First-principles data

cubic ordered Si0.5Ge0.5 in F-43m, recoil event initiated on the germanium sublattice, E_PKA = 27.1 eV, one run, T = 0 K, 144 atoms, CN = 4 (Si), initial velocity ≈3° off [110] and 33° off the PKA→bonded neighbor vector, impact parameter b = 0.2 Å to Ge 3.9 Å ahead by r2SCAN molecular dynamics → displacement of the primary knock-on atom from its lattice site at 5.31 fs 0.45 Å, displacement of the primary knock-on atom from its lattice site at 8.05 fs 0.67 Å, displacement of the primary knock-on atom from its lattice site at 12.42 fs 1.00 Å, displacement of the primary knock-on atom from its lattice site at 18.9 fs 1.44 Å, displacement of the primary knock-on atom from its lattice site at 25.92 fs 1.87 Å, displacement of the primary knock-on atom from its lattice site at 38.96 fs 2.48 Å
hexagonal SiC in P63mc, recoil event initiated on the silicon sublattice, 4H, one of the symmetry-inequivalent sites, CN = 4 (C), 192-atom box, 0 K, E_PKA = 24.8 eV, directed away from a NN ~3° off the bond line, 69° to the closest NN direction, 69° to c, impact parameter b = 1.6 Å for C at 3.2 Å downrange, single run by r2SCAN molecular dynamics → displacement of the primary knock-on atom from its lattice site at 38.94 fs 2.85 Å, displacement of the primary knock-on atom from its lattice site at 55.05 fs 3.07 Å, displacement of the primary knock-on atom from its lattice site at 84.29 fs 3.00 Å, displacement of the primary knock-on atom from its lattice site at 123.28 fs 3.34 Å, displacement of the primary knock-on atom from its lattice site at 185.01 fs 3.89 Å, displacement of the primary knock-on atom from its lattice site at 275.99 fs 3.63 Å
Si3N4, recoiling Si atom, β-Si3N4 structure, bonded to 4 N, 182-atom cell at 0 K, kicked along [-0.23 -0.31 0.54 1], 41° from pointing at a bonded neighbour, on a line that passes 0.8 Å from the N atom 3.8 Å ahead, one trajectory after a recoil of 56.3 eV by r2SCAN molecular dynamics → displacement of the primary knock-on atom from its lattice site at 3.44 fs 0.66 Å, displacement of the primary knock-on atom from its lattice site at 5.21 fs 0.97 Å, displacement of the primary knock-on atom from its lattice site at 7.74 fs 1.40 Å, displacement of the primary knock-on atom from its lattice site at 11.11 fs 1.92 Å, displacement of the primary knock-on atom from its lattice site at 16.32 fs 2.60 Å, displacement of the primary knock-on atom from its lattice site at 25.23 fs 3.08 Å
hexagonal AlN in P63mc, recoil event initiated on the nitrogen sublattice, wurtzite, PKA bonded to 4 Al, 192-atom supercell at 0 K, recoil direction [-0.37 1 -0.63 0.32], 20° from the direction to a bonded neighbor, impact parameter 0.7 Å with the Al atom 1.8 Å ahead, single trajectory at a PKA energy of 39.1 eV by r2SCAN molecular dynamics → displacement of the primary knock-on atom from its lattice site at 292.74 fs 3.08 Å
SiO2, recoil event initiated on the oxygen sublattice, α-quartz prototype, PKA CN = 2 (Si), N = 180 atoms, T = 0 K, v0 along [-0.78 1 -0.22 -0.16], 89° to a PKA→neighbor bond, impact parameter b = 0.8 Å for O 3.5 Å downrange, E_PKA = 13.1 eV, single run by r2SCAN molecular dynamics → displacement of the primary knock-on atom from its lattice site at 28.66 fs 2.12 Å, displacement of the primary knock-on atom from its lattice site at 42.33 fs 2.33 Å, displacement of the primary knock-on atom from its lattice site at 64.83 fs 2.68 Å, displacement of the primary knock-on atom from its lattice site at 94.82 fs 3.10 Å, displacement of the primary knock-on atom from its lattice site at 139.79 fs 3.36 Å, displacement of the primary knock-on atom from its lattice site at 211.04 fs 3.37 Å
Al2O3, recoil event initiated on the oxygen sublattice, structure: corundum, PKA coordination: 4 Al, cell: 190 atoms, temperature: 0 K, recoil angle to [0001]: ~3°, angle from head-on to a bonded neighbor: 49°, impact parameter: 0.3 Å (O atom 4.3 Å ahead), recoil energy: 35.7 eV, one trajectory by r2SCAN molecular dynamics → displacement of the primary knock-on atom from its lattice site at 28.11 fs 3.48 Å, displacement of the primary knock-on atom from its lattice site at 41.17 fs 3.92 Å, displacement of the primary knock-on atom from its lattice site at 63.27 fs 4.32 Å, displacement of the primary knock-on atom from its lattice site at 94.27 fs 4.02 Å, displacement of the primary knock-on atom from its lattice site at 141.71 fs 3.60 Å, displacement of the primary knock-on atom from its lattice site at 209.09 fs 3.71 Å